DFT results

According to HSE06 on r2SCAN geometries, an O atom (bonded to 1 In and 2 Zn; 2.47 Å from the defect) at interstitial H (charge -1; as H on metal; nearest metals Zn at 1.6 Å, Zn at 1.7 Å, In at 3.0 Å, Zn at 3.0 Å and In at 3.1 Å) in non-crystalline In-Zn oxide of metal composition In:Zn = 1:3 (remark: such values missed their lab check; a learned potential made the glass; the structure isn't a minimum in HSE06; usually not the lowest form at this charge) has a C_Q (e²qQ/h) of ¹⁷O of 5.57 MHz.